First-principles data

Q: What does r²SCAN give for the Te–H complex (Te_P–H_i) in cubic GaP (charge 0, atom: P with 4 Ga at 2.34 to 2.36 Å, 2.9 Å from the defect)?
A: The ground-state q_Bader(P) is -0.80 e and the Bader charge difference Δq of P (defective minus pristine crystal) is 0.00 e.

Task: estimate the rev-vdW-DF2 result for Al(CH2CHCH2)Cl* → AlCl* + CH2CHCH2* on Al-terminated Ni2Al3(10-11) (remark: this method puts whole depositions too far uphill).
Answer: energy of reaction with all species adsorbed separately -0.35 eV